Computed values

Formula  Case  Theory  Ni–P interatomic distance [Å]
gaseous Ni(PH3)⁻  doublet, in loosely held pieces, anion of: (phosphine)nickel  ωB97X-D3(BJ)  3.933